Simulation summary

NaAg₂Cl₅ (Cmcm) by r2SCAN+rVV10 -> V_zz(Na) -0.91 ×10²¹ V/m², sodium electric field gradient (EFG) asymmetry parameter 0.05, Na quadrupolar coupling constant C_Q (absolute value) 2.28 MHz, highest zero-field quadrupole resonance frequency of the Na nuclei 1.14 MHz, V_zz(Ag) -7.58 ×10²¹ V/m², silver electric field gradient (EFG) asymmetry parameter 0.58